When the gas-phase dissociative ionization e⁻ + GaCl2(NH3) → GaCl(NH3) + Cl⁺ + 2 e⁻ is calculated with ωB97M-V//ωB97X-D3(BJ) (remark: not checked against measurements), the thermochemical threshold Eth(0 K) is 15.49 eV.